Within r²SCAN, MgTi2H7 (space group Immm) is found to have a largest atomic moment of 0.53 μB, a magnetisation of 0.00 T, a size of the spin polarisation at Fermi level of 0.0 % and a lead of parallel spins over the best other order of -9.9 meV per magnetic atom.
Within GGA-PBE, CoScTaO5 (space group Cmc21) is found to have a calculated band gap of 0.87 eV.
Within r2SCAN+rVV10, vacancy-ordered double perovskite TcCs<sub>2</sub>Cl<sub>6</sub> (space group Fm-3m) is found to have a volume of 29.1 Å³/atom.
Within r2SCAN+rVV10, Bi<sub>2</sub>Li<sub>11</sub>I<sub>5</sub> (space group R3m) is found to have an energy of formation of -1.01 eV/atom.
Within r2SCAN+rVV10, Zr<sub>2</sub>OSe<sub>3</sub> (space group R-3m) is found to have an energy of formation of -2.09 eV/atom.
Measurements on GaCuSe2 (I-42d) find a formation enthalpy of -316.6 kJ/mol. Within GGA-PBE, chalcopyrite GaCuSe<sub>2</sub> (space group I-42d) is found to have an energy of formation of -0.48 eV/atom.
Re<sub>2</sub>CuO<sub>8</sub> (space group C2/m) was studied in HSE, where its calculated least direct gap equals 4.13 eV.
Within GGA-PBE, TaOsIrZn (space group F-43m) is found to have a volume of 15.1 Å³/atom.
Within r2SCAN+U, MoVLiF<sub>6</sub> (space group R3) is found to have a largest atomic moment of 2.28 μB, a magnetisation of 0.00 T and a lead of parallel spins over the best other order of -5 meV per magnetic atom.
Within r2SCAN+rVV10, a (001)-oriented surface of tetragonal BiOCl is found to have an ionization energy of 7.77 eV.
Within HSE, KAuC<sub>2</sub>N<sub>2</sub> (space group R-3) is found to have a calculated least direct gap of 3.57 eV.
Within r²SCAN, CaCs<sub>2</sub>Br<sub>4</sub> (space group I4/mmm) is found to have an energy of formation of -2.20 eV/atom.